Simulation summary

GFN1-xTB (tight binding) run on CuAgCl2 [P3m1, no. 156], lattice fixed to that of AgCuBr2 finished: lowest zone-center optical phonon frequency (negative if imaginary) = 54.33 1/cm
DFT-PBE run on Mg2SSe [P4/mmm, no. 123], -0.75% axial strain in the [110] direction finished: lowest zone-center optical phonon frequency (negative if imaginary) = 100.6 1/cm
DFT-PBEsol run on MnCdS2 [P3m1, no. 156] (remark: not the ground state) finished: lowest zone-center optical phonon frequency (negative if imaginary) = 50.24 1/cm
DFT-PBEsol run on CdPbTe2 [P3m1, no. 156] finished: lowest zone-center optical phonon frequency (negative if imaginary) = 10.07 1/cm
DFT-PBE run on calcium fluoride [P4_2/mnm, no. 136] finished: lowest zone-center optical phonon frequency (negative if imaginary) = 58.56 1/cm, ⟨ε∞⟩ = 2.076, orientationally averaged refractive index in the long-wavelength limit = 1.441, optical birefringence (extraordinary minus ordinary) = 0.035 [observed: CaF2 (Fm-3m): electronic permittivity 2.056 (at visible frequencies), refractive index 1.43 (typical value), size of the birefringence 0.0025 (evaporated film, from columnar microstructure, optic axis normal to film)]
DFT-PBEsol run on MgNaRbF4 [P4/mmm, no. 123] finished: lowest zone-center optical phonon frequency (negative if imaginary) = -142.0 1/cm
PET-OMat-S (machine-learned potential) run on Ni4Co2PtMn [Pmm2, no. 25] finished: lowest zone-center optical phonon frequency (negative if imaginary) = 117.2 1/cm
PET-OMat-S (machine-learned potential) run on Ti3Mn3InAs [Amm2] finished: lowest zone-center optical phonon frequency (negative if imaginary) = -29.00 1/cm